ZnMgGeSiAs4 (I-4) by PBEsol+D3(BJ) → hole mass (harmonic mean over directions) 0.180 m_e
CrMoTa4 (P4/mmm), neutral molybdenum vacancy defect (VMo), 24-atom supercell, referenced to the pure elements by r²SCAN → formation energy 2.88 eV